DFT results

With r2SCAN+U, we obtain for Rb2NaPuCl6 (P21/c) an E_VBM − E_VBM(opposite spin) of 1.93 eV and a spin splitting between the conduction band edges of 1.68 eV.